WVO₄ (space group Cmmm), -1% uniaxial strain along [100] by DFT (PBEsol) → maximum distance from V to its first-shell neighbors 1.944 Å, average strain perpendicular to the loading direction 0.274 %